First-principles data

Zn3AuMg2 (#69), neutral magnesium vacancy (V_Mg) (next to 4 Au, 2 Mg and 8 Zn), 36-atom host supercell, chemical potentials taken from the elemental phases / HSE06 hybrid DFT (remark: doubtful: it includes the strain energy of another functional's geometry) / defect formation energy: 1.40 eV
BeSrAsH (#129), neutral hydrogen self-interstitial (H_i), 32-atom host supercell, chemical potentials taken from the elemental phases / DFT-LDA (remark: doubtful: it includes the strain energy of another functional's geometry) / defect formation energy: 1.18 eV
PdRh2 (#164), neutral palladium vacancy (V_Pd), 27-site supercell, μ_Pd at the Pd-rich limit / r2SCAN meta-GGA / defect formation energy: 1.31 eV
Ti3VMn4 (P4/mmm), neutral Ti vacancy (site 1 of 2), 32-atom cell, from the pure elements / GGA-PBEsol (remark: doubtful: the cells may be in different spin or electronic states, so their differences needn't come from the stated change) / defect formation energy: 4.66 eV
PdNa2H4 (#139), neutral sodium vacancy (V_Na), 28-atom host supercell, chemical potentials taken from the elemental phases / DFT-LDA (remark: doubtful: it includes the strain energy of another functional's geometry) / defect formation energy: 3.98 eV
Ir6FeW (#123), neutral tungsten vacancy (V_W), 32-atom host supercell, chemical potentials taken from the elemental phases / r2SCAN meta-GGA / defect formation energy: 4.23 eV
KRbSe5 (#8), neutral rubidium vacancy (V_Rb), 28-atom host supercell, chemical potentials taken from the elemental phases / DFT-LDA (remark: doubtful: it includes the strain energy of another functional's geometry) / defect formation energy: 3.49 eV
Mo2WTaS8 (#6), neutral tungsten-on-molybdenum antisite (W_Mo) (site 2 of 2), 24-atom host supercell, chemical potentials taken from the elemental phases / HSE06+D3(BJ) (remark: doubtful: it includes the strain energy of another functional's geometry) / defect formation energy: 0.16 eV
Mo2WTi3B4 (#38), neutral nitrogen interstitial defect (N_i), 30-atom host supercell, chemical potentials taken from the elemental phases / SevenNet-0 (machine-learned potential) / defect formation energy: -0.62 eV
PdPtF5 (#15), neutral copper interstitial defect (Cu_i), 28-atom host supercell, chemical potentials taken from the elemental phases / GGA-PBEsol (remark: doubtful) / defect formation energy: 0.15 eV
Sn2Pd (#225), neutral palladium-on-tin antisite (Pd_Sn), 24-site supercell, μ_Sn at the Sn-rich limit / GGA-PBEsol / defect formation energy: 1.57 eV
GeSiO4 (#109), neutral silicon-on-germanium antisite (Si_Ge), 48-atom host supercell, chemical potentials taken from the elemental phases / r2SCAN meta-GGA / defect formation energy: -3.15 eV